According to ωB97M-V/C-PCM//B3LYP-D4, the aqueous cleavage of the Si-O bond of Si(CH3)2(OH)-OSi(OH)3 (a cluster model of a low-k organosilicate) by F⁻ (3 further explicit waters, etchant at 1 mol/L, associative path) (remark: this method missed its lab check; the change with temperature is unreliable) has a base-10 logarithm of the per-bond Eyring rate in s⁻¹ at 80 °C and an etchant concentration of 1 mol L⁻¹ of 1.0.

According to HISS, a vacancy of Ge next to interstitial O in zinc-blende SiGe (F-43m) (an ordered alloy, net spin 0 μB at charge 0 and 1 μB at charge -1, in a metastable form at charge -1) (remark: such values missed their lab check) has a vertical emission energy for radiative capture of an electron by the defect in charge state 0 of 0.39 eV, a vertical absorption energy for exciting an electron from the defect at charge -1 to the conduction band of 0.75 eV, a vertical emission energy for radiative hole capture at charge state -1 of 0.60 eV and an optical ionization energy (vertical) for hole detrapping from charge 0 of 0.96 eV.

At the LAK on r2SCAN geometries level, Si-doped GaAlAs2 (P-4m2, 1.4×10²¹ cm⁻³, 12.5% of Al sites substituted) (ordered alloy, periodic array of neutral dopants, at the undoped r2SCAN lattice, no spin-orbit coupling) (remark: not checked against measurements; the sampled k-points may miss some valleys) shows a Fermi level position with respect to the conduction band edge (EF − Ec) of 0.444 eV.

At the r2SCAN level, a Ti vacancy in a stack of monoclinic HfO2(001) between TiN(111) electrodes (in the electrode's outer plane at interface 1, at a site bonded to 1 Hf + 3 N + 1 O, 6.3×10¹³ per cm²) (remark: one site in one model; the defect moves or rebonds away from this site; only its sign was checked against measurements) shows a shift in electron barrier height (positive if the EWF increases) of 0.25 eV.